We ran PBEsol ΔSCF on r²SCAN geometries on the point defect H_{i} in c-BN (charge -1, atom: N with 4 B at 1.51 to 1.98 Å, 3.2 Å from the defect) (remark: such values missed their lab check) and found that its core-level N 1s binding-energy shift (relative to the perfect crystal) is -2.05 eV. We ran HSE06 ΔSCF on r²SCAN geometries on the H_{i}–Ge_{Si} complex in β-Si3N4 (charge -1, atom: N with 2 Si at 1.70 Å and 1 Ge at 2.03 Å, 1.8 Å from the defect) (remark: such values missed their lab check) and found that its core-level N 1s binding-energy shift (relative to the same site in the perfect crystal) is -1.56 eV and its core-level N 1s binding-energy shift (relative to the mean over N's sites in the perfect crystal) is -1.46 eV. When the H_{i}–V_{O} complex in sinoite (Si2N2O) (charge -1, atom: N with 3 Si at 1.69 to 2.02 Å, 2.6 Å from the defect) is calculated with HSE06 ΔSCF on r²SCAN geometries (remark: such values missed their lab check), the core-level N 1s binding-energy shift (relative to the perfect crystal) is -1.66 eV. When an N atom (in C6H20HfN3O3Sn; bonded to 2 C and Hf; one of 2 alike) of the adsorbed product of the step Sn-O-H* + Hf(NMe2)4 → Sn-O-Hf(NMe2)3* + HNMe2 (earlier: SnCl4 binds at O-H and loses Cl as HCl, then H2O replaces the grafted group's Cl with OH, releasing HCl (three times)) on OH-terminated α-cristobalite SiO2(101) bearing 4.9 single Si–OH groups per square nanometer (0.61 nm⁻² coverage) is calculated with HSE06 ΔSCF on r²SCAN+rVV10 geometries (remark: not checked against measurements; the product may have lower forms), the core-level N 1s binding-energy shift (relative to N bonded to 2 C and Hf in gaseous Hf(NMe2)4) is 0.33 eV.